{"formula": "H–Hf pair (neutral atoms, isolated)", "case": "spin-polarized (unrestricted), lowest state found", "xc": "scalar-relativistic r2SCAN", "⟨S²⟩ at 1.3 Å": 1.21, "⟨S²⟩ at 1.4 Å": 1.25}